First-principles data

At the HSE06 with spin–orbit coupling level, the Si₀.₀₆₂₅Ge₀.₈₄₃₇₅Sn₀.₀₉₃₇₅/In₀.₀₆₂₅Al₀.₆₂₅Ga₀.₃₁₂₅As heterojunction grown on Ge(110) shows a valence band offset (Si₀.₀₆₂₅Ge₀.₈₄₃₇₅Sn₀.₀₉₃₇₅ relative to In₀.₀₆₂₅Al₀.₆₂₅Ga₀.₃₁₂₅As) of 1.118 eV, a calculated E_g(Si₀.₀₆₂₅Ge₀.₈₄₃₇₅Sn₀.₀₉₃₇₅) of 0.433 eV and a calculated E_g(In₀.₀₆₂₅Al₀.₆₂₅Ga₀.₃₁₂₅As) of 1.867 eV.
According to r²SCAN+rVV10, Hf(0001) bonded to Ca-terminated CaSnO₃(010) has an interface distance d_int of 2.34 Å.
At the HSE06 with spin–orbit coupling level, Hg0.625Zn0.375Te/MgTe on MgTe(001) shows a conduction band offset (MgTe relative to Hg₀.₆₂₅Zn₀.₃₇₅Te) of 1.626 eV, a valence band offset (Hg₀.₆₂₅Zn₀.₃₇₅Te relative to MgTe) of 1.028 eV, a calculated E_g(Hg₀.₆₂₅Zn₀.₃₇₅Te) of 0.349 eV and a calculated E_g(MgTe) of 3.003 eV.
According to r²SCAN with HSE06's opening, amorphous SiO₂/largely crystalline HfO₂ with a mixed oxide layer of 50% In and 50% U (remark: a learned potential made the glass) has a calculated electronic band gap of the slab model of 2.859 eV.
According to r²SCAN+rVV10, WTe2 on HfS2 (remark: unreliable, as it has next to no gap) has an interfacial binding energy (E_b) of 15.89 meV/Å², a vertical distance between the layers of 3.601 Å and an interlayer dipole step of -0.19 eV.
According to r²SCAN with HSE06 band edges, a Mo₅Si₃/InGaP₂(110) Schottky contact (remark: this method failed its lab check) has an electron barrier height of 0.57 eV and a hole barrier height of 1.17 eV.
At the r²SCAN+rVV10 level, TaSb₂(10-1) grown on ZnV₂O₆(10-1) (remark: this method failed a lab check: work of separation) shows a work of separation W_sep of 0.42 J/m².
At the r²SCAN+rVV10 level, Im-3m Ta(100) on I-42d AgGaS2(110) shows a minimum distance across the interface d_min of 2.43 Å and a dipole potential step across the interface of -0.80 eV.
According to r²SCAN, Ta on top of HfSiO₄ (remark: a learned potential made the glass) has a metal work function after separation from the dielectric of 3.674 eV and an ideal work of separation with unrelaxed surfaces of 2.669 J/m².
According to r²SCAN, In_Si at the C54-TiSi₂(111)/Si(001) interface (1.12×10¹⁴/cm²) (remark: a nearly equal site gives another shift; an idealized interface; this method failed its lab check) has an energy change on moving the impurity from the main interface site to a substitutional site in the silicon interior of 1.17 eV, an energy change on moving the dopant from the main interface site to the Si lattice site in the seventh atomic layer on the Si side of 1.09 eV, an energy difference ΔE (substitutional site in the 3rd Si atomic plane minus main interfacial site) of 0.45 eV, a dopant energy on the Si lattice site in the second Si atomic layer from the interface, relative to the primary interface site of 0.00 eV, an E(Si site, 1st atomic layer of Si) − E(main interface site) of 0.03 eV and a substitutional impurity energy on the Si site in bulk C54-TiSi₂, relative to the main interface site of 1.57 eV.
At the r²SCAN with HSE06 band edges level, a Mg₂Er/ZnO(0001) Schottky contact (remark: this method failed its lab check; 4f levels left out) shows an electron barrier height of -0.14 eV and a hole barrier height of 2.64 eV.
According to r²SCAN+rVV10, Tl(0001) bonded to Al-terminated LiAlO₂(101) has an interface distance d_int of 1.85 Å.
At the r²SCAN+rVV10 level, P63/mmc Ta4AlC3(0001) on Pm-3m SrTiO3(100) (remark: this method failed a lab check: work of separation) shows a work of separation W_sep of 2.85 J/m².
According to r²SCAN+rVV10, Tl(0001) on YOF(0001) (rhombohedral oxyfluoride structure) (remark: this method failed a lab check: a work of adhesion's change between two substrates) has a work of separation W_sep of 0.33 J/m², a W_ad (capped at 2γ_metal) of 0.33 J/m² and an equilibrium contact angle of 107 deg.
At the r²SCAN with HSE06 band edges level, a LaPd₅/Ge(111) Schottky contact (remark: this method failed its lab check) shows an electron barrier height of 0.64 eV and a hole barrier height of 0.02 eV.
At the r²SCAN level, a RhGa/H-terminated diamond(001) Schottky contact shows a specific interfacial energy of 1.46 J/m².
According to r²SCAN, the Si–BaSiO₃ interface (remark: a learned potential made the glass; this method failed its lab check) has a volumetric mass density of the gate dielectric of 3.955 g cm⁻³ and a high-frequency dielectric constant of the insulator of 2.656.
At the a dielectric-dependent hybrid with spin–orbit coupling level, the KNb₀.₅Sb₀.₅O₃/Ba₀.₅Pb₀.₅TiO₃ heterojunction grown on Ba₀.₅Pb₀.₅TiO₃(001) shows a valence band offset (KNb₀.₅Sb₀.₅O₃ relative to Ba₀.₅Pb₀.₅TiO₃) of -1.287 eV, a calculated E_g(KNb₀.₅Sb₀.₅O₃) of 4.620 eV and a calculated E_g(Ba₀.₅Pb₀.₅TiO₃) of 2.553 eV.
At the r²SCAN with HSE06 band edges level, Cr3Ga on β-Ga2O3(001) (remark: this method failed its lab check) shows an electron barrier height of 0.82 eV and a hole barrier height of 3.37 eV.
At the r²SCAN+rVV10 level, I4/mcm Zr2Ni(110) on P21/m TiS3(10-1) shows a minimum distance across the interface d_min of 2.37 Å and a dipole potential step across the interface of -1.40 eV.
At the r²SCAN level, crystalline Ag₃Ni on top of ZrO₂, interfacial oxygen 4.5 nm⁻² (remark: a learned potential made the glass) shows a metal work function after separation from the dielectric of 5.488 eV and an ideal work of separation with unrelaxed surfaces of 2.523 J/m².
According to dielectric-dependent PBE0, the InAs–Zr₀.₆Sc₀.₄O₁.₈ interface (remark: a learned potential made the glass; this method failed its lab check) has a calculated energy gap of the insulator of 5.693 eV.
According to r²SCAN, a ZrSi₂/4H-SiC(0001) Schottky contact has a specific interfacial energy of 1.79 J/m².
According to r²SCAN+rVV10, ScPtSb(110) grown on CrSi₂(10-10) has a minimum distance across the interface d_min of 2.60 Å.
At the dielectric-dependent PBE0 level, the GaN–Hf₀.₆La₀.₄O₁.₈ interface (remark: a learned potential made the glass) shows a calculated energy gap of the insulator of 5.833 eV.
At the r²SCAN+rVV10 level, Ni(111) bonded to Nb₂O₅(111) shows an interface distance d_int of 1.58 Å.
According to r²SCAN+rVV10, Ni₃C(01-12) grown on LaB₆(111) has a work of separation W_sep of 3.08 J/m², a minimum distance across the interface d_min of 1.90 Å and a V_CPD of 0.73 eV.
At the r²SCAN+rVV10 level, ZnSnAs₂(100) on ZnSe(100), coincidence cell 2 (remark: not checked against measurements) shows a valence band offset (ZnSnAs₂ relative to ZnSe) of 1.20 eV and a conduction band offset (ZnSnAs₂ relative to ZnSe) of -0.30 eV.
According to r²SCAN+rVV10 with HSE06 band edges, Nb₂Se₉(001) on Cs₂S(001) has a valence band offset (Nb₂Se₉ relative to Cs₂S) of -0.55 eV and a conduction band offset (Nb₂Se₉ relative to Cs₂S) of -2.28 eV.
As measured, the interface of Ge with ZnSe has a valence band offset of 1.52 eV (Ge's edge is the higher) and a conduction band offset of 0.51 eV (ZnSe's edge is the higher, average of several measurements, amorphous and crystalline Ge, photoemission). According to r²SCAN+rVV10, ZnSe(110) on Ge(110), coincidence cell 2 (remark: this method missed its lab check) has a valence band offset (ZnSe relative to Ge) of -1.40 eV and a conduction band offset (ZnSe relative to Ge) of 0.01 eV.
According to r²SCAN+rVV10 with HSE06 band edges, P6322 Ni3N(0001) on Pm-3m CsCl(110) (remark: this method failed a lab check: a barrier's change between two metals on one substrate) has an electron barrier height of 2.23 eV and a hole barrier height of 4.36 eV.
At the r²SCAN level, a CoSi₂/Si(001) Schottky contact, with Ca segregation shows a specific interfacial energy of 0.90 J/m².